DFT results

A Ge self-interstitial in GeO (germanium(II) oxide) (space group Pca2₁) (in the growth that favours it most) was studied in r2SCAN+rVV10 with HSE06 band edges, where its formation energy at the VBM for charge state +3 equals 2.18 eV, its formation energy at the VBM for charge state +2 equals 1.49 eV, its formation energy at the VBM for charge state +1 equals 2.38 eV, its formation energy at the VBM for charge state 0 equals 2.81 eV, its formation energy at the VBM for charge state -1 equals 4.60 eV and its formation energy at the VBM for charge state -2 equals 6.57 eV. S-site Br in MgPSeS₂ (space group C2/m) (in the growth that favours it most) was studied in r2SCAN+rVV10 with HSE06 band edges, where its formation energy at the VBM for charge state +1 equals -0.09 eV, its formation energy at the VBM for charge state 0 equals 1.53 eV and its formation energy at the VBM for charge state -1 equals 3.57 eV. Within r2SCAN, the N-Be pair (N_O–Be_Ga) in beta-gallium(III) oxide (remark: Be_Ga–N_O(+1) is lower with its parts further apart) is found to have a (+/−) level relative to the valence band maximum of 1.08 eV. The (102) surface of tetragonal Ba2YCu3O6 (space group P4/mmm) (ending in O (out of CuO2) over Y, from the bulk band edges) was studied in r2SCAN, where its IP equals 4.41 eV. Within r2SCAN+rVV10 with HSE06 band edges, Ge-site Rh in α-germanium monotelluride (space group R3m) (remark: further charges may be stable) is found to have a zero-phonon line for electron capture in charge state 0 of 0.39 eV, an E_rel (e⁻ capture at q = 0) of 0.09 eV, a PL peak position for radiative electron capture by the 0 charge state of 0.30 eV and a free-to-bound emission linewidth at 300 K (electron capture in charge state 0) of 0.16 eV. The (111) surface of GdAl2 (space group Fd-3m) (ending in 3 Al over Gd and, on the other side, ending in Gd over Al) was studied in r2SCAN, where its averaged surface energy E_surf equals 1.31 J/m² and its tensile surface stress averaged over both faces and all in-plane directions equals 1.3 N/m. The (110) surface of Cs2AgSbCl6 double perovskite (space group Fm-3m) (ending in half a plane of Cl over Cs2AgSbCl2, from the bulk band edges) was studied in HSE06, where its IP equals 5.74 eV. The vacancy-F pair (V_Sn–F_O) in rutile stannic oxide (space group P4₂/mnm) was studied in HSE06 (remark: F_O–v_Sn(+2) can rearrange into a lower defect; the host may rearrange around F_O–v_Sn(+2); a lower state of F_O–v_Sn(+2) may be missing; F_O–v_Sn can rearrange into a lower defect; v_Sn(0) can rearrange into a lower defect; the host may rearrange around v_Sn(0); v_Sn can rearrange into a lower defect), where its Eb for (F_O–V_Sn)•• formed from F_O• + V_Sn× + h⁺ (positive if bound) equals 2.46 eV. Rh₂PrGe₂ (001) (space group I4/mmm) (terminated by a half layer of Pr over Ge) was studied in r2SCAN, where its E_vac − EF equals 2.27 eV. Within r2SCAN with HSE06 band edges, an O vacancy in Sr₂PO₃N (space group Pnma) (site 8d at 0.23 0.53 0.33) (remark: further charges may be stable) is found to have a free-to-bound emission linewidth at 300 K (electron capture in charge state +1) of 0.79 eV. Within r2SCAN+rVV10 with HSE06 band edges, Se on the Cd site in CdSe (cadmium selenide) (space group P6₃mc) (site 2a at 0 0 0, in the growth that favours it most) (remark: further charges may be stable) is found to have a formation energy at the VBM for charge state +2 of 0.85 eV, a formation energy at the VBM for charge state +1 of 1.01 eV, a formation energy at the VBM for charge state 0 of 1.50 eV, a formation energy at the VBM for charge state -1 of 3.07 eV and a formation energy at the VBM for charge state -2 of 4.57 eV. Within r2SCAN with HSE06 band edges, Mg on Ga's site in chalcopyrite CuGaSe2 (space group I-42d) is found to have a (0/−) level relative to the valence band maximum of 0.05 eV and a (0/−) level's depth below the conduction band minimum of 1.30 eV. V₆SrO₁₁ (10-10) (space group P6₃/mmc) (terminated by VO₄ (out of SrVO₄) over 4 V) was studied in r2SCAN, where its E_vac − EF equals 3.79 eV. Within r2SCAN+rVV10 with HSE06 band edges, Cl on the Si site in Tb₂SiCl₂ (space group P-3m1) (remark: further charges may be stable; Its formation energy is below zero at every Fermi level, so either the crystal takes up this defect in bulk, or a competing phase that would limit it isn't listed; 4f levels left out) is found to have a (3+/2+) level relative to the valence band maximum of 0.11 eV, a (3+/2+) level's depth below the conduction band minimum of 0.08 eV, a (2+/+) level relative to the valence band maximum of 0.15 eV, a (2+/+) level's depth below the conduction band minimum of 0.03 eV, a (+/0) level relative to the valence band maximum of 0.18 eV and a (+/0) level's depth below the conduction band minimum of 0.01 eV. Chevrel-phase Mo₆KS₈ (11-20) (terminated by S over MoS) was studied in r2SCAN, where its out-of-plane displacement of outer sulfur atoms (positive away from the slab centre) equals 0.04 Å. A (001) slab of NaOH (sodium hydroxide) (space group P2₁/m) (terminated by H over O, from the bulk band edges) was studied in HSE06, where its electron affinity χ equals -0.37 eV. The vacancy-Cu pair (V_As–Cu_Ga) in GaAs (gallium(III) arsenide) was studied in HSE06 (remark: the host may rearrange around Cu_Ga–v_As(-3)), where its net magnetic moment of the defect with charge -3 equals 0 μB. PdCaSi (010) (space group P2₁/c) (terminated by PdCaSi over PdCaSi) was studied in r2SCAN, where its specific surface energy equals 1.11 J/m². Within HSE06, the Ti-Sc pair (Ti_Hf–Sc_Hf) in HfO₂ (hafnia) (space group Pca2₁) is found to have a metastable (4−/5−) level relative to the valence band maximum of 6.07 eV and a metastable (4−/5−) level's depth below the conduction band minimum of 0.02 eV. Within HSE06, Dy vacancy in BaDy2PdO5 (space group P4/mbm) (remark: further charges may be stable; 4f levels left out) is found to have a (−/3−) level relative to the valence band maximum of 0.68 eV and a (−/3−) level's depth below the conduction band minimum of 3.21 eV. O on C's site next to interstitial F in 4H-SiC (space group P63mc) was studied in r2SCAN, where its (+/0) level relative to the valence band maximum equals 2.39 eV. Within DD-RSH-CAM, a S vacancy in In₂Bi₄S₉ (space group P-3c1) (site 6f at 0.28 0 0.25) (remark: further charges may be stable) is found to have a (2+/0) level relative to the valence band maximum of 1.11 eV and a (2+/0) level's depth below the conduction band minimum of 0.13 eV. A random alloy of W0.25Fe0.75 (space group Im-3m) was studied in r2SCAN, where its ⟨dNN(W–W)⟩ equals 2.62 Å, its avg. NN spacing (W–Fe) equals 2.56 Å and its ⟨dNN(Fe–Fe)⟩ equals 2.53 Å. Within r2SCAN, Heusler CrRu₂Ge (111) (terminated by a half layer of Ru over Cr, from the bulk band edges) is found to have an electron affinity χ of 3.71 eV. Al₅Fe₆Nb (011) (space group Immm) (terminated by a half layer of Al over Fe, Al, Fe and Al) was studied in r2SCAN, where its out-of-plane displacement of outer aluminum atoms (positive away from the slab centre) equals -0.09 Å. Se vacancy in AgAlSiSe4 (space group I-4) was studied in r2SCAN+rVV10 with HSE06 band edges, where its (2+/0) level relative to the valence band maximum equals 0.44 eV, its (2+/0) level's depth below the conduction band minimum equals 2.50 eV, its (0/−) level relative to the valence band maximum equals 1.82 eV, its (0/−) level's depth below the conduction band minimum equals 1.12 eV, its (−/2−) level relative to the valence band maximum equals 2.49 eV and its (−/2−) level's depth below the conduction band minimum equals 0.44 eV. A neutral Ag vacancy in Ag₃PdSc₄ (space group P4/mmm) (site 2h at 0.5 0.5 0.25, Ag-rich) was studied in r2SCAN, where its formation energy equals 1.39 eV. Within r2SCAN, a neutral Au vacancy in In₂Au₃ (space group P-3m1) (site 2d at 1/3 2/3 0.19, Au-rich) is found to have a formation energy without structural relaxation of 1.01 eV. A random alloy of Ba0.233Sr0.767S3 (space group P-421m) was studied in HSE06, where its theoretical band gap equals 2.55 eV. Within r2SCAN, Sc₂Si₉B₃₆C (20-1) (space group Cm) (terminated by a half layer of Sc over Si) is found to have an E_vac − EF of 4.37 eV. Zn on the As site in ZnK₄As₂ (space group R-3m) was studied in r2SCAN+rVV10 with HSE06 band edges, where its (+/0) level relative to the valence band maximum equals 0.69 eV and its (+/0) level's depth below the conduction band minimum equals 0.74 eV. The F-vacancy pair (Fᵢ–V_Si) in Si (silicon) was studied in HSE06 (remark: another spin is within 0.1 eV), where its net magnetic moment of the defect with charge -1 equals 2 μB.